Crystal, Symmetry, Functional, Remark, Relative energy vs. I-4 ordering [meV/atom]
BeZnGe2N4, "Aem2, #39", DFT-r2SCAN, -, 51.96
Ag2CuAsS4, "Fmm2, #42", DFT-PBEsol, -, 26.00
SiGeS4, P2221, CAM-B3LYP, doubtful: it includes the strain energy of another functional's geometry, 2.786
Cu2ZnGeS4, "Aem2, #39", DFT-PBEsol, -, 7.784